Simulation summary

| Compound | System | Functional | Smallest interatomic distance between non-bonded adsorbate Cl and surface B atoms [Å] | Maximum change in Mo–Cl bond length upon adsorption [Å] |
|---|---|---|---|---|
| MoCl₅ on an isolated h-BN monolayer (no support) | adsorbed without dissociation, 0.74/nm² | r2SCAN+rVV10 | 3.40 | 0.061 |